Computed values

When ordered Mg0.5Cd0.25Hg0.25Te (No. 156) is calculated with DFT (r2SCAN), the mean electron effective mass is 0.11 m_e.
We ran DFT (PBEsol) on ScYLa2O6 (No. 146) (remark: doubtful) and found that its mean electron effective mass is 0.72 m_e.
When MgCs2BrCl3 (No. 71) is calculated with DFT (PBEsol), the mean electron effective mass is 0.38 m_e.
We ran hybrid DFT (HSE06) on ordered In0.5Al0.5Se (No. 2) and found that its mean electron effective mass is 0.26 m_e.
When HfCu2Sr2Se5 (No. 12) is calculated with DFT (r2SCAN) (remark: doubtful: the gap is so narrow that the bands may be inverted), the mean electron effective mass is 0.38 m_e.
We ran DFT (r2SCAN) on Cs3La3Te5S (Cm) (remark: doubtful) and found that its mean electron effective mass is 0.59 m_e.
When InNaSe2 (No. 166) is calculated with DFT (r2SCAN), the mean electron effective mass is 0.36 m_e.
We ran r2SCAN+D3(BJ) on a 2D sheet of ordered W0.5Mo0.5S0.5Se1.5 (No. 6) (1 layer) and found that its mean electron effective mass is 0.43 m_e.
We ran DFT (r2SCAN) on Pb4HgSe5 (C2/m) and found that its mean electron effective mass is 0.16 m_e.
We ran DFT (r2SCAN) on BaN3Br (No. 11) and found that its mean electron effective mass is 0.96 m_e.
When RbSnCl2I (P-1) is calculated with sX-LDA (remark: doubtful), the mean electron effective mass is 0.29 m_e.
When AuMgRbTe2 (No. 67) is calculated with hybrid DFT (HSE06) (remark: doubtful), the mean electron effective mass is 0.33 m_e.
When Ti2In2O7 (No. 12) is calculated with DFT (r2SCAN) (remark: doubtful), the mean electron effective mass is 0.88 m_e.
When RhLiNaKH6 (No. 216) is calculated with hybrid DFT (HSE06), the mean electron effective mass is 0.62 m_e.
When ordered Sr0.5Ca1.5AuP (No. 8) is calculated with DFT (r2SCAN) (remark: doubtful), the mean electron effective mass is 0.50 m_e.
We ran DFT (r2SCAN) on a 2D sheet of PtSn4S3Se7 (No. 8) (2 layers) (remark: doubtful) and found that its mean electron effective mass is 0.66 m_e.
When InAlS2 (P-1) is calculated with DFT (r2SCAN), the mean electron effective mass is 0.21 m_e.
We ran HSEsol+SOC on Y2CBr2 (R-3m) and found that its mean electron effective mass is 0.52 m_e.
When ordered LiCdInTe2.5Se0.5 (No. 1) is calculated with DFT (PBEsol), the mean electron effective mass is 0.13 m_e.
We ran MS2 on GaAlMgSe2Te2 (No. 5) (remark: doubtful) and found that its mean electron effective mass is 0.39 m_e.
When Mg4Zr3TiO12 (P-1) is calculated with rSCAN, the mean electron effective mass is 1.32 m_e.
We ran DFT (LDA) on HgGaTeI (P3m1) and found that its mean electron effective mass is 0.11 m_e.
When ordered InTe0.25Se0.375S0.375 (No. 8) is calculated with HISS, the mean electron effective mass is 0.15 m_e.
We ran rVV10 on HfSn3S5Se3 (Pm) (remark: doubtful: the gap is so narrow that the bands may be inverted) and found that its mean electron effective mass is 0.47 m_e.
When ordered AlP0.4As0.4Sb0.2 (No. 8) is calculated with WC (remark: doubtful), the mean electron effective mass is 0.32 m_e.
We ran DFT (LDA) on TlCs2Cl5 (No. 107) and found that its mean electron effective mass is 0.73 m_e.
We ran AK13 on ordered Ba0.2Ca0.8Se (No. 12) (remark: doubtful) and found that its mean electron effective mass is 0.56 m_e.
We ran MS1 on ordered Sn0.5Ge0.5Se0.625Te0.375 (No. 6) and found that its mean electron effective mass is 0.22 m_e.
We ran HSE12 on a 2D sheet of InGeTe3 (No. 162) (1 layer) and found that its mean electron effective mass is 0.41 m_e.
We ran DFT (LDA) on Sn3MgO4 (No. 107) (remark: doubtful: differences from other cells or methods may come from unequal k-meshes, smearings or other settings) and found that its mean electron effective mass is 0.48 m_e.
We ran hybrid DFT (HSE06) on CaBi2O4 (R-3m) and found that its mean electron effective mass is 1.47 m_e.
When Cd2AgCu3Si2Te8 (No. 5) is calculated with DFT (PBEsol), the mean electron effective mass is 0.05 m_e.